DFT results

## monoclinic nickel tungstate, (0 0 1) facet, thickness t = 9.8 Å
DFT (r2SCAN) results
remark: not the ground state; doubtful: it includes the strain energy of another functional's geometry
γ_surf: 1.37 J m-2

## Pd2GeSi (space group Pmn21), (1 0 0) facet, thickness t = 5.2 Å
DFT (PBE) results
remark: doubtful: it includes the strain energy of another functional's geometry
γ_surf: 1.14 J m-2

## matlockite-type PbFBr, (1 0 0) facet, thickness t = 6.2 Å
rev-vdW-DF2 results
remark: doubtful: it includes the strain energy of another functional's geometry
γ_surf: 0.47 J m-2

## Zr-Cu-In-Bi compound ZrCuInBi (space group P4/nmm), (1 0 0) facet, thickness t = 4.2 Å
MACE-MPA-0 (machine-learned potential) results
γ_surf: 0.49 J m-2

## GaAl4As3Sb2 (space group R3m), (11-20) facet, thickness t = 6.2 Å
DFT (PBEsol) results
γ_surf: 0.69 J m-2

## Cd2As3I (space group C2/c), (0 0 1) facet, thickness t = 11.7 Å
revPBE results
remark: doubtful: it includes the strain energy of another functional's geometry
γ_surf: 0.42 J m-2

## GaAl4As5 (space group I-4), (100) surface, 18.0 Å film
DFT (r2SCAN) results
remark: doubtful: it includes the strain energy of another functional's geometry
γ_surf: 1.47 J m-2

## 4H-silver, (0001) facet, thickness t = 4.8 Å
PET-OMat-S (machine-learned potential) results
γ_surf: 0.70 J m-2
experimental value: Ag (phase not stated): mean surface energy = 1.12 J/m² (at melting point)

## Sr2MgB2O6 (space group C2/m), (100) surface, 3.9 Å film
RPBE results
remark: doubtful: it includes the strain energy of another functional's geometry
γ_surf: 0.97 J m-2

## Li-Ga compound Li3Ga2 (space group R-3m), (0001) facet, thickness t = 13.8 Å
DFT (PBE) results
γ_surf: 1.65 J m-2

## MnCoAs (space group Pmm2), (100) surface, 5.3 Å film
DFT (PBEsol) results
γ_surf: 1.59 J m-2

## FeB-type hafnium monosilicide (space group Pnma), (1 0 0) facet, thickness t = 13.6 Å
SevenNet-0 (machine-learned potential) results
γ_surf: 2.30 J m-2

## hcp scandium (space group P63/mmc), (0001) facet, thickness t = 7.6 Å
PET-OMAD-S (machine-learned potential) results
γ_surf: 1.17 J m-2

## cadmium zinc selenide (CdZn4Se5) (space group I-4m2), (1 0 0) facet, thickness t = 8.1 Å
DFT (PBEsol) results
γ_surf: 0.38 J m-2

## W4Re (space group R-3m), (0001) surface, 9.1 Å film
EAM (force field) results
γ_surf: 3.06 J m-2

## Re (space group P63/mmc), (0001) surface, 6.7 Å film
WC results
γ_surf: 3.18 J m-2

## fluorite-type Al2Cu, (1 1 1) facet, thickness t = 13.2 Å
EAM (force field) results
γ_surf: 1.05 J m-2

## SnO2 (tin dioxide) (space group I4/m), (1 0 0) facet, thickness t = 16.0 Å
rigid-ion Morse (force field) results
γ_surf: 1.27 J m-2

## ZrGe (space group Pnma), (010) surface, 7.9 Å film
DFT (LDA) results
γ_surf: 1.85 J m-2

## ε-iron monosilicide (space group P213), (0 0 1) facet, thickness t = 20.0 Å
DFT (PBE) results
remark: doubtful
γ_surf: 2.40 J m-2

## zinc-blende boron phosphide (space group F-43m), (1 1 0) facet, thickness t = 8.0 Å
WC results
remark: doubtful: it includes the strain energy of another functional's geometry
γ_surf: 2.21 J m-2

## tungsten molybdenum silicide (WMoSi4) (space group C2/m), (1 0 0) facet, thickness t = 7.9 Å
DFT (PBEsol) results
remark: doubtful: it includes the strain energy of another functional's geometry
γ_surf: 2.65 J m-2

## WZrSi2 (space group Pmc21), (010) surface, 20.0 Å film
SevenNet-0 (machine-learned potential) results
γ_surf: 2.15 J m-2

## theta-alumina, (1 0 0) facet, thickness t = 11.6 Å
MACE-MPA-0+D3(BJ) (machine-learned potential) results
γ_surf: 0.97 J m-2
experimental value: Al2O3 (phase not stated): mean surface energy = 0.905 J/m² (polycrystal)

## rutile (titanium dioxide), (1 1 0) facet, thickness t = 13.1 Å
DFT (PBE) results
γ_surf: 0.34 J m-2
experimental value: TiO2 (rutile, P42/mnm): mean surface energy = 2.2 J/m² (surface enthalpy)

## ZrNi4As2 (space group P42/mnm), (001) surface, 3.7 Å film
DFT (LDA) results
remark: doubtful: it includes the strain energy of another functional's geometry
γ_surf: 1.95 J m-2

## scandium aluminum nitride (Sc2AlN3) (space group Immm), (0 0 1) facet, thickness t = 18.5 Å
DFT (PBE) results
γ_surf: 2.56 J m-2

## Hf-Ti compound Hf2Ti7 (space group Amm2), (0 1 0) facet, thickness t = 20.4 Å
PET-OMat-S (machine-learned potential) results
γ_surf: 1.82 J m-2

## β-yttrium disilicate, (1 1 0) facet, thickness t = 5.4 Å
SevenNet-0 (machine-learned potential) results
γ_surf: 1.07 J m-2

## PbSnSTe (space group R3m), (11-20) facet, thickness t = 6.6 Å
PET-OMat-S (machine-learned potential) results
γ_surf: 0.36 J m-2

## Mn-Zn compound MnZn3 (space group P63/mmc), (0001) facet, thickness t = 8.7 Å
AM05 results
remark: doubtful: it includes the strain energy of another functional's geometry
γ_surf: 1.26 J m-2

## marcasite-type copper diselenide, (1 0 0) facet, thickness t = 5.0 Å
SevenNet-l3i5 (machine-learned potential) results
γ_surf: 0.20 J m-2